First-principles data

Task: estimate the r2SCAN result for an In atom (neighbours O at 2.05, 2.09, 2.09 and 2.15 Å; H at 1.85 Å; nearest metal Ga at 2.91 Å; 1.85 Å from the defect) at interstitial H (charge 0; as H on metal; nearest metals In at 1.8 Å, Ga at 3.0 Å, Ga at 3.6 Å, Zn at 3.6 Å and Zn at 4.3 Å) in low-density a-InGaZnO4 (ρ = 4.75 g/cm³) (remark: a learned potential made the glass; the structure isn't a minimum in HSE06; this form is never the stable one in HSE06).
Answer: net s spin on the atom (in its PAW sphere) -0.030 electrons, net p spin on the atom (in its PAW sphere) -0.008 electrons and net d spin on the atom (in its PAW sphere) 0.049 electrons

Q: What does PBEsol ΔSCF on r2SCAN geometries give for the point defect Zr_{Ga} in CuAu-type InGaAs2 (In and Ga in alternate (001) planes (the real alloy is mostly random), charge +1, atom: In with 4 As at 2.62 to 2.65 Å, 4.2 Å from the defect) (remark: such values missed their lab check, which had only other elements; one k-point can split like atoms by about 0.3 eV)?
A: The core-level In 3d binding-energy shift (relative to the perfect crystal) is 0.23 eV.

Task: estimate the r2SCAN+rVV10 result for a C atom (in a molecule with no bond to the surface; bonded to 2 O and C) of intact adsorbed CF3COOH on non-crystalline SiO2 carrying 4.1 Si-CH3 terminations per nm² of surface (adsorbed at a surface density of 0.69 × 10¹⁴ per cm²) (remark: one small patch, and a learned potential made the glass).
Answer: shortest bond length C-O 1.20 Å, longest bond length C-O 1.32 Å, bond length C-C 1.54 Å and height above the adsorbate-free surface's top heavy atom -1.1 Å

Task: estimate the transition-state theory on optB88-vdW//r2SCAN+rVV10 result for the reaction [C2H5O]* + MoCl5 → Cl* + [C2H5O]MoCl4 at a full inhibitor layer of ethanol (bound by EtOH + OH* → C2H5O* + H2O; 5.4 per nm²) on OH-terminated amorphous Al2O3 (7.2 OH nm⁻²) (1.11 nm² slab cell, gas phase at 10 Pa) (remark: not checked against measurements; from a constrained structure, not a true saddle; in the adsorbed product the ligand only bridges to the surface; one patch of a glass that a learned potential made; the slab has a lower form; with estimated vibrations).
Answer: log10 of the net rate per site in s⁻¹, ignoring competing reactions (250 °C) 2.7, log10 of the net rate per site in s⁻¹, ignoring competing reactions (400 °C) 1.6 and log10 of the net rate per site in s⁻¹, ignoring competing reactions (550 °C) 0.9

Task: estimate the r2SCAN+rVV10 with spin–orbit coupling result for free-standing 1T-HfS2 monolayer with Cr at the Hf site (remark: such values missed their lab check).
Answer: transition level above valence band (+1/-1) -0.21 eV, transition level below conduction band (+1/-1) 1.77 eV and transition level relative to the vacuum level (+1/-1) -6.85 eV

Q: What does r2SCAN+rVV10 give for the etch step CH3Cl(g) → CH3 (on 1 O) + Cl (on 1 Hf) (CH3Cl breaking its C-Cl bond) on clean amorphous HfO2 surface (surface unit cell of 1.19 nm²) (remark: not checked against measurements; one patch of a glass that a learned potential made)?
A: The adsorption energy before reaction (negative if bound) is -1.08 eV and the reaction energy (from the separated reactants to the product) is -1.82 eV.

Task: estimate the HSE06 ΔSCF result for a Ga atom (bonded to 5 O at 1.83 to 2.17 Å; 6.5 Å into the amorphous InGaZnO4 from the interface) in a stack of all-amorphous SiO2-on-InGaZnO4 stack (remark: atoms' shifts narrowly missed their lab check; one small model of the interface).
Answer: core-level Ga 2p binding-energy shift (relative to the mean line inside the amorphous InGaZnO4) -0.22 eV

Q: What does HSE06+rVV10 on r2SCAN+rVV10 geometries give for single Mo atom on freestanding pristine monolayer GaSe (adatom binding site, substrate supercell of 64 atoms)?
A: The highest filled level relative to the vacuum (on the atom's side) is -4.20 eV and the lowest empty level relative to the vacuum (on the atom's side) is -3.32 eV.

Task: estimate the LAK on r2SCAN geometries result for crystalline germanium (Fd-3m) with 2.0×10²⁰ cm⁻³ of silicon impurities occupying 0.463% of the lattice sites (neutral dopants in a periodic supercell, undoped r2SCAN lattice parameters, without SOC, CBM taken at L) (remark: not checked against measurements).
Answer: number of free carriers per dopant in the host's bands 0.00

Q: What does RPBE//rev-vdW-DF2 give for CH3N(CH3)CHCHN(CH3)CH3 adsorbate on Ni-terminated δ-Ni2Si(100) (lattice axes b < a < c) (remark: the same calculation in rev-vdW-DF2 missed its lab check)?
A: The adsorption energy (negative if bound) is -0.69 eV and the formation energy (against CH4(g), NH3(g) and H2(g)) is 7.35 eV.

Task: estimate the harmonic transition-state theory on rev-vdW-DF2 result for the reaction CH3CH2OH* → CH2CH2OH* + H* on Mo(110) precovered with 10.7 F per nm² (1.12 nm² cell) (remark: this method missed its lab check on clean surfaces' barriers; the layer has a lower arrangement that the search missed; the layer rearranges into a higher form than its reference, and a lower one may exist).
Answer: log10 of the forward rate constant in s⁻¹ (200 °C) 3.7, log10 of the forward rate constant in s⁻¹ (300 °C) 5.1, log10 of the forward rate constant in s⁻¹ (400 °C) 6.2 and log10 of the backward rate constant in s⁻¹ (300 °C, per site at unit coverages) 4.2

Task: estimate the r2SCAN result for the point defect Co_{Hf} in monoclinic HZO (HfZrO4) (#7) (atomically ordered alloy, global-minimum geometry for each charge state q) (remark: not checked against measurements).
Answer: relaxation volume (charge -1, Fermi level at the valence band top) -0.6 Å³ and relaxation volume (charge -1, Fermi level at the conduction band bottom) -2.7 Å³